First-principles data

Within r²SCAN, CuIrRhTi (F-43m) is found to have a ΔH_f of -0.55 eV atom⁻¹.